Calculations on gaseous RuH2Cl2⁺ (quartet, rearranged, cation of: dichlorodihydridoruthenium) with ωB97M-V//ωB97X-D3(BJ) yield an electronic energy of the S = 1/2 state relative to the S = 3/2 state of 0.47 eV. Calculations on gaseous RhOI⁻ (quartet, anion of: iodooxorhodium) with B2GP-PLYP-D3(BJ)//ωB97X-D3(BJ) (remark: the doublet is spin-contaminated, so the true gap may differ much) yield an electronic energy of the S = 1/2 state relative to the S = 3/2 state of 0.33 eV. Calculations on gaseous Si2⁺ (quartet, cation of: disilicon) with ωB97M-V//ωB97X-D3(BJ) (remark: the doublet is spin-contaminated, so the true gap may differ much) yield an electronic energy of the S = 1/2 state relative to the S = 3/2 state of 0.38 eV. With r2SCAN-D4//ωB97X-D3(BJ), we obtain for gaseous MoF(OH)⁺ (quartet, cation of: fluoro(hydroxo)molybdenum) (remark: the doublet is spin-contaminated, so the true gap may differ much) an electronic energy of the S = 1/2 state relative to the S = 3/2 state of 0.51 eV. With r2SCAN-D4//ωB97X-D3(BJ), we obtain for gaseous MoCpF⁺ (quartet, cation of: (cyclopentadienyl)fluoromolybdenum) (remark: the doublet is spin-contaminated, so the true gap may differ much) an electronic energy of the S = 1/2 state relative to the S = 3/2 state of 0.37 eV. With ωB97M-V//ωB97X-D3(BJ), we obtain for gaseous Rh(dmae)⁻ (quartet, anion of: (2-dimethylaminoethoxo)rhodium) (remark: the doublet is spin-contaminated, so the true gap may differ much; a ground state's spin is unsure) an electronic energy of the S = 1/2 state relative to the S = 3/2 state of 0.07 eV. Calculations on gaseous TaHCl2⁻ (quartet, anion of: dichlorohydridotantalum) with ωB97M-V//ωB97X-D3(BJ) (remark: a ground state's spin is unsure) yield an electronic energy of the S = 1/2 state relative to the S = 3/2 state of 0.06 eV. With B2GP-PLYP-D3(BJ)//ωB97X-D3(BJ), we obtain for gaseous IrMe⁺ (quartet, cation of: methyliridium) (remark: the doublet is spin-contaminated, so the true gap may differ much) an electronic energy of the S = 1/2 state relative to the S = 3/2 state of 0.48 eV. Calculations on gaseous MoSCl2⁻ (quartet, anion of: dichlorosulfidomolybdenum) with B2GP-PLYP-D3(BJ)//ωB97X-D3(BJ) (remark: the doublet is spin-contaminated, so the true gap may differ much) yield an electronic energy of the S = 1/2 state relative to the S = 3/2 state of 0.35 eV. Calculations on gaseous RhBr3⁺ (quartet, cation of: rhodium tribromide) with B2GP-PLYP-D3(BJ)//ωB97X-D3(BJ) (remark: a ground state's spin is unsure; the ion may have a lower form) yield an electronic energy of the S = 1/2 state relative to the S = 3/2 state of 0.36 eV. With B2GP-PLYP-D3(BJ)//ωB97X-D3(BJ), we obtain for gaseous Co(MeCp)⁺ (quartet, cation of: (methylcyclopentadienyl)cobalt) (remark: the doublet is spin-contaminated, so the true gap may differ much) an electronic energy of the S = 1/2 state relative to the S = 3/2 state of 0.19 eV. With r2SCAN-D4//ωB97X-D3(BJ), we obtain for gaseous CoOF2 (name: difluorooxocobalt) (remark: the doublet is spin-contaminated, so the true gap may differ much) an electronic energy of the S = 1/2 state relative to the S = 3/2 state of 0.76 eV. With ωB97M-V//ωB97X-D3(BJ), we obtain for gaseous MoCl3(NMe2)⁻ (quartet, anion of: trichloro(dimethylamido)molybdenum) an electronic energy of the S = 1/2 state relative to the S = 3/2 state of 0.46 eV. With r2SCAN-D4//ωB97X-D3(BJ), we obtain for gaseous Co(NH2)⁺ (quartet, cation of: amidocobalt) (remark: the doublet is spin-contaminated, so the true gap may differ much) an electronic energy of the S = 1/2 state relative to the S = 3/2 state of 0.48 eV. With r2SCAN-D4//ωB97X-D3(BJ), we obtain for gaseous CoH(CO)⁺ (quartet, cation of: carbonylhydridocobalt) (remark: a ground state's spin is unsure) an electronic energy of the S = 1/2 state relative to the S = 3/2 state of -0.13 eV. Calculations on gaseous RhFCl (name: chlorofluororhodium) with PBE0-D3(BJ)//ωB97X-D3(BJ) (remark: the doublet is spin-contaminated, so the true gap may differ much) yield an electronic energy of the S = 1/2 state relative to the S = 3/2 state of 0.37 eV. Calculations on gaseous FeF2(CO)2⁻ (quartet, anion of: dicarbonyldifluoroiron) with r2SCAN-D4//ωB97X-D3(BJ) (remark: a ground state's spin is unsure) yield an electronic energy of the S = 1/2 state relative to the S = 3/2 state of -0.08 eV. Calculations on gaseous MoHCl3⁻ (quartet, anion of: trichlorohydridomolybdenum) with B2GP-PLYP-D3(BJ)//ωB97X-D3(BJ) (remark: the doublet is spin-contaminated, so the true gap may differ much) yield an electronic energy of the S = 1/2 state relative to the S = 3/2 state of 0.54 eV. Calculations on gaseous NbH3⁻ (quartet, anion of: niobium trihydride) with r2SCAN-D4//ωB97X-D3(BJ) (remark: the doublet is spin-contaminated, so the true gap may differ much) yield an electronic energy of the S = 1/2 state relative to the S = 3/2 state of 0.46 eV. With PBE0-D3(BJ)//ωB97X-D3(BJ), we obtain for gaseous NbFCl2⁻ (quartet, anion of: dichlorofluoroniobium) (remark: the doublet is spin-contaminated, so the true gap may differ much) an electronic energy of the S = 1/2 state relative to the S = 3/2 state of 0.41 eV. With r2SCAN-D4//ωB97X-D3(BJ), we obtain for gaseous Nb(NMe2)3⁻ (quartet, anion of: tris(dimethylamido)niobium) (remark: a ground state's spin is unsure) an electronic energy of the S = 1/2 state relative to the S = 3/2 state of 0.11 eV. With r2SCAN-D4//ωB97X-D3(BJ), we obtain for gaseous WClBr3⁻ (quartet, anion of: tribromochlorotungsten) (remark: the doublet is spin-contaminated, so the true gap may differ much) an electronic energy of the S = 1/2 state relative to the S = 3/2 state of 0.31 eV. Calculations on gaseous Ru(allyl)Br⁺ (quartet, cation of: (allyl)bromoruthenium) with PBE0-D3(BJ)//ωB97X-D3(BJ) (remark: a ground state's spin is unsure) yield an electronic energy of the S = 1/2 state relative to the S = 3/2 state of 0.15 eV. With ωB97M-V//ωB97X-D3(BJ), we obtain for gaseous PtF6⁺ (quartet, cation of: platinum hexafluoride) (remark: the doublet is spin-contaminated, so the true gap may differ much) an electronic energy of the S = 1/2 state relative to the S = 3/2 state of 0.36 eV. Calculations on gaseous MoCpBr2 (name: dibromo(cyclopentadienyl)molybdenum) with PBE0-D3(BJ)//ωB97X-D3(BJ) (remark: the doublet is spin-contaminated, so the true gap may differ much) yield an electronic energy of the S = 1/2 state relative to the S = 3/2 state of 0.32 eV. Calculations on gaseous Ir(NH2)⁺ (quartet, cation of: amidoiridium) with PBE0-D3(BJ)//ωB97X-D3(BJ) (remark: the doublet is spin-contaminated, so the true gap may differ much) yield an electronic energy of the S = 1/2 state relative to the S = 3/2 state of 0.25 eV. Calculations on gaseous RhFCl2⁺ (quartet, cation of: dichlorofluororhodium) with B2GP-PLYP-D3(BJ)//ωB97X-D3(BJ) (remark: a ground state's spin is unsure) yield an electronic energy of the S = 1/2 state relative to the S = 3/2 state of 0.33 eV. With ωB97M-V//ωB97X-D3(BJ), we obtain for gaseous MoO⁺ (quartet, cation of: molybdenum monoxide) (remark: a ground state's spin is unsure) an electronic energy of the S = 1/2 state relative to the S = 3/2 state of -0.10 eV. Calculations on gaseous CoCl⁻ (quartet, anion of: cobalt monochloride) with B2GP-PLYP-D3(BJ)//ωB97X-D3(BJ) (remark: the doublet is spin-contaminated, so the true gap may differ much) yield an electronic energy of the S = 1/2 state relative to the S = 3/2 state of 0.05 eV. With PBE0-D3(BJ)//ωB97X-D3(BJ), we obtain for gaseous MoCpBr⁺ (quartet, cation of: bromo(cyclopentadienyl)molybdenum) (remark: the doublet is spin-contaminated, so the true gap may differ much) an electronic energy of the S = 1/2 state relative to the S = 3/2 state of 0.59 eV. With ωB97M-V//ωB97X-D3(BJ), we obtain for gaseous Mo(iPrCp)H2 (name: dihydrido(isopropylcyclopentadienyl)molybdenum) an electronic energy of the S = 1/2 state relative to the S = 3/2 state of 0.20 eV. Calculations on gaseous RhOI⁺ (quartet, cation of: iodooxorhodium) with B2GP-PLYP-D3(BJ)//ωB97X-D3(BJ) (remark: the doublet is spin-contaminated, so the true gap may differ much; a ground state's spin is unsure) yield an electronic energy of the S = 1/2 state relative to the S = 3/2 state of -0.01 eV.